Simulation summary

[PBEsol on HSE06 geometries] monoclinic hafnium oxide, copper interstitial next to aluminum substituting for hafnium (Cuᵢ–Al_Hf), charge -1, spin 1/2, about C1 symmetry, nucleus: O with 1 Al at 1.89 Å, 1 Cu at 1.95 Å and 2 Hf at 2.12 to 2.16 Å, 1.95 Å from the atom with the most spin (remark: this charge is never the stable one): isotropic hyperfine parameter a for ¹⁷O = -20.6 MHz, anisotropic part b of the ¹⁷O hyperfine interaction (A∥ = a_iso + 2b) = -10.5 MHz, atomic spin population (Voronoi partitioning) = 0.066 electrons
[r²SCAN+rVV10] monoclinic (P21/c) Hf0.5Zr0.5O2 with Li on 6.25% of the cation sites and compensating vacancies on 4.69% of the O sites, stress-free, one quasi-random Hf15Zr15Li2O61 cell (remark: not checked against measurements): orientationally averaged ε∞ = 4.54
[RPBE on r²SCAN geometries] titanium (Ti) (P6₃/mmc), Ga substituting for Ti at the unstable stacking fault for 1/3[1̄21̄0] slip on (101̄0) (remark: not checked against measurements): segregation energy at the site closest to the fault plane (negative = bound) = 0.278 eV, segregation energy at the lowest-energy site near the fault (negative = bound) = -0.164 eV
[PBEsol on HSE06 geometries] disilicon dinitride oxide (Si₂N₂O) (Cmc2₁), nickel substituting for silicon (NiSi), charge -1, spin 3/2, about C1 symmetry, nucleus: Ni with 1 O at 1.78 Å and 3 N at 1.87 to 1.88 Å, part of the defect and with the most spin (remark: transition-metal guests' couplings missed their lab check; much of the isotropic part may be the PAW potential's error; the orbital term is left out, and may be large): ⁶¹Ni isotropic hyperfine coupling constant a_iso = 40.7 MHz
[RPBE//r²SCAN+rVV10] diamond(100)-(2×1), with one H on each dimer atom, etch step (*C)2(*CH)CH + Br(g) → (*C)2(*CH)C• + HBr(g) (Br• taking H), 1.01 nm² cell (remark: r2SCAN+rVV10 missed its lab check on barriers; no saddle was found; semilocal DFT tends to lower or remove radicals' barriers; the gas has taken charge in one state, which semilocal DFT tends to put too low): Ea from the adsorbed state = 1.08 eV
[r²SCAN on r²SCAN+rVV10 geometries] ZrO₂(001) (monoclinic, hydroxylated, bridging OH at 7.5 nm⁻²), surface Zr atom (bonded to 7 O, and to N of the adsorbate; 1.4 Å below the adsorbate-free surface's top heavy atom) beside the adsorbed product of the step O-H* + Ta(NMe2)5 → O-Ta(NMe2)4* + HNMe2, adsorbed at a surface density of 0.93 × 10¹⁴ per cm² (remark: the product may have lower forms): ground-state Bader charge of Zr = 2.65 e, Bader charge on core-ionised Zr, counting the hole's positive charge = 2.66 e
[ωB97M-V//ωB97X-D3(BJ)] gas-phase ligand exchange Ru(Me-amd)2(CO)2 + SiH(CH3)3 → RuH(Me-amd)(CO)2 + Si(CH3)3(N(C(CH3)(NCH3))(CH3)), Me-amd: N,N'-dimethylacetamidinate: Eckart tunnelling correction κ for the highest-energy TS at 100 °C = 1, Eckart tunnelling correction κ for the highest-energy TS at 200 °C = 1, Eckart tunnelling correction κ for the highest-energy TS at 300 °C = 1, Eckart tunnelling correction κ for the highest-energy TS at 400 °C = 1
[LDA] rock-salt CaO with 8 Be for Ca in 16 formula units, one quasi-random cell, stress-free, space group P1, pseudocubic axes a ≤ b ≤ c, single domain at 0 K and fixed strain (remark: the same calculation in r2SCAN+rVV10 missed its lab check; the rock-salt cell is probably only metastable; the rock-salt cell is partly reconstructed): lowest principal static k-value = 8.49, intermediate principal value of the static permittivity tensor = 9.77, largest eigenvalue of the static dielectric tensor = 11.9
[r2SCAN] amorphous Ga-Zn oxide (Ga:Zn = 5:1), O atom (neighbours Ga at 1.92 Å (which has 5 O), Ga at 1.96 Å (5 O), Zn at 1.96 Å (4 O), Zn at 2.18 Å (4 O); 2.53 Å from the defect) at interstitial H (charge -1; as H on metal; nearest metals Zn at 1.7 Å, Ga at 1.7 Å, Zn at 2.8 Å, Ga at 3.1 Å and Ga at 3.1 Å) (remark: such values missed their lab check; a learned potential made the glass; usually not the lowest form at this charge): ¹⁷O quadrupole coupling C_Q (eQV_zz/h) = 2.58 MHz, asymmetry ηQ of the quadrupole coupling tensor = 0.34
[r²SCAN+rVV10] C₂H₆/Si(100)-(2×1) with NH₂ and H on opposite ends of each dimer and every NH₂ on the same side of the row, associative (non-dissociative) adsorption at 0.85 nm⁻²: shortest non-bonded adsorbate C to surface H distance = 2.81 Å, largest Δd(C-H) on adsorption = 0.003 Å, largest-magnitude change in C-C bond length on adsorption (signed) = 0.001 Å
[HSE06 on r²SCAN geometries] amorphous Ga-Zn oxide (Ga:Zn = 2:1), O atom (bonded to 1 Ga and 2 Zn; 2.99 Å from the defect) at interstitial H (charge +1; as a hydroxyl; nearest metals Ga at 2.3 Å, Zn at 2.4 Å, Ga at 2.5 Å, Ga at 2.5 Å and Zn at 2.6 Å) (remark: such values missed their lab check; a learned potential made the glass): ¹⁷O quadrupole coupling C_Q (eQV_zz/h) = 3.03 MHz
[r2SCAN] a-InGaZnO (In:Ga:Zn = 3:1:1), O atom (bonded to 3 In and 1 Zn; 3.44 Å from the defect) at interstitial H (charge +1; as a hydroxyl; nearest metals In at 2.5 Å, Ga at 2.6 Å, In at 2.7 Å, In at 2.7 Å and In at 2.7 Å) (remark: not checked against measurements; a learned potential made the glass; without the cell's charged background, about 0.2 eV higher per unit of positive charge; with the core hole its sign may differ): initial-state O 1s core-level binding energy shift relative to the O average in the defect-free film = 0.92 eV, ΔEB(O 1s, initial state) with respect to the same site in the defect-free cell = 0.34 eV
[r2SCAN] alpha-quartz silica (P3₂21), hydrogen interstitial next to fluorine substituting for oxygen (Hᵢ–F_O), net spin moment: 0 μB for charge +2, 1 μB for charge +1, metastable defect configuration for charge +1 (remark: one charge is never the lowest (negative U); the pair isn't bound at some charges; such values missed their lab check): structural relaxation energy of the q = +2 state from the atomic positions of the q = +1 state = 2.79 eV
[r²SCAN+rVV10] adsorbate-free Mo(110), surface Mo atom (bonded to 10 Mo, and to Br of the adsorbate; level with the adsorbate-free surface's top heavy atom; one of 9 alike) beside reacted SiBr4 (split into BrSi (on Mo) and 3 × Br (on Mo)), adsorbed at a surface density of 0.89 × 10¹⁴ per cm² (remark: other products may be lower): minimum Mo–Mo bond length = 2.64 Å, maximum bond distance r_max(Mo–Mo) = 3.17 Å, r(Mo_surf–Br_ads) = 2.66 Å
[RPBE on rescaled rev-vdW-DF2 geometries] substitutional Sc at a top-layer Si site of the Si-terminated tetragonal MoSi₂(112) surface (remark: the same calculation in rev-vdW-DF2 missed its lab check on pure metals): formation energy of substitutional Sc on the Si site (referenced to the elemental solids) = -0.93 eV, energy change on moving the impurity to this site from an equivalent site 4.4 Å below the surface = -1.91 eV
[rev-vdW-DF2] H in place of one Si atom 5.1 Å below the Si-terminated C49-TiSi2(021) surface, axes a < c < b, H sits at the side of the vacancy, whose formation is included (remark: the real surface would probably be partly covered by its own adatoms): H height above the topmost atoms of the clean surface = -4.43 Å, H off-centering distance = 1.03 Å, shortest d(H–Si) = 1.69 Å, shortest d(H–Ti) = 1.87 Å, H Bader charge = -0.51 e, maximum relaxation distance of any host atom = 0.12 Å
[binary-encounter-Bethe (BEB) theory on G0W0 levels//ωB97X-D3(BJ)] gaseous MoCl5(NHMe2), name: pentachloro(dimethylamine)molybdenum (remark: not checked against measurements): total electron-impact ionization cross section at 70 eV = 31.5 Å², total electron-impact ionization cross section at 100 eV = 30.2 Å², total electron-impact ionization cross section at 200 eV = 23.5 Å², total electron-impact ionization cross section at 500 eV = 13.5 Å², total electron-impact ionization cross section at 1000 eV = 8.14 Å²
[harmonic transition-state theory on r²SCAN+rVV10//rev-vdW-DF2] splitting of SiH₃N(CH₃)₂* into N(CH₃)₂* and SiH₃* on the silicon-terminated (111) face of NiSi₂ already carrying 15.6 adsorbed nickel atoms per square nanometer, slab area 1.15 × 10⁻¹⁴ cm² per cell (remark: the same calculation in rev-vdW-DF2 missed its lab check on clean surfaces' barriers; may be too fast, as any rise to the separated fragments isn't counted): log₁₀ of the forward rate constant kf (s⁻¹) at 200 °C = 0.8, log₁₀ of the forward rate constant kf (s⁻¹) at 300 °C = 3.0, log₁₀ of the forward rate constant kf (s⁻¹) at 400 °C = 4.5, log10 of the reactive sticking coefficient at 300 °C = 0.0
[rev-vdW-DF2] bare W(110), band of the W-O stretch of O bonded to Mo and W (mixed with the Mo-O stretch of O bonded to Mo and W; one mode per cell) at the reacting site after the step MoO2Cl2 → MoOCl2* + O*, 1.1 nm² cell (remark: not checked against measurements; the product may have lower forms): IR intensity per cell with the field normal to the surface = 1.7 km/mol
[r2SCAN] zirconium trialuminide (Al₃Zr) (I4/mmm), aluminum monovacancy next to a nitrogen interstitial (V_Al–Nᵢ), Al vacancy at the 4e site, D0_23 structure: defect relaxation volume (200-site supercell) = 3.5 Å^3, nearest defect atom–Al distance = 1.94 Å, separation between the N defect and the vacancy center = 2.11 Å, Bader net charge of the nitrogen atom forming the defect = -2.38 e
[RPBE//rev-vdW-DF2] elementary step Si₃H₈* → SiH₃SiHSiH₃* + H* on CoSi₂(111) (Si termination) with N,N'-diisopropylacetamidinate pre-adsorbed at 1.3 per nm², 1.49 nm² cell, iPr-amd: N,N'-diisopropylacetamidinate (remark: not checked against measurements; an adsorbed state may be short-lived): reaction energy with each species adsorbed separately = 0.47 eV
[r²SCAN+rVV10] a shorted capacitor of tetragonal (P4mm) PbZr0.5Ti0.5O3 (001) between VN(001) electrodes, 17 cation planes thick, ending in (Zr,Ti)O2, ordered alloy, rock-salt VN strained to fit the film, abrupt single-domain model, at the interface that the polarization points toward (remark: not checked against measurements): interlayer spacing between the last cation layer of the film and the first electrode layer = 2.02 Å, electrode rumpling (first atomic layer) = 0.24 Å, net Bader charge on the half of the electrode adjacent to the interface = 0.28 e/nm², avg. Bader charge, outermost film O = -1.30 e, greatest out-of-plane protrusion of the film's O atoms past its interfacial cation layer = -0.16 Å
[r2SCAN] interstitial H in amorphous In-Ga-Sn-O with an In:Ga:Sn atomic ratio of 1:1:1, charge state q = +1, hydroxyl with r(O–Sn) = 2.16 Å, r(O–In) = 2.28, 2.50 Å and r(H···O) = 1.46 Å to the next O (remark: a learned potential made the glass; this method's wavenumbers just missed their lab check): harmonic O–H stretch wavenumber = 2331 1/cm, R_O-H = 1.040 Å, Bader charge on H = 0.64 e
[LDA] PtSSe/ZrS₂ van der Waals bilayer sliding from AbC AbC to AbC BcA stacking, upper PtSSe layer with Se facing ZrS₂, S facing vacuum and Pt in between, anion positions in capital letters, lowest plane first, strained to remove the lattice mismatch (remark: not checked against measurements): lattice constant = 3.601 Å, change in the electrostatic potential step (top vacuum minus bottom vacuum) = 57.6 mV, switchable out-of-plane polarization P_2D (half the absolute change in dipole per area) = 0.255 pC/m, interlayer sliding barrier out of the AbC AbC stacking = 42.72 meV per unit cell, Eb per area for sliding from AbC AbC stacking order = 3.803 meV/Å², sliding barrier starting from the AbC BcA stacking configuration = 4.36 meV per unit cell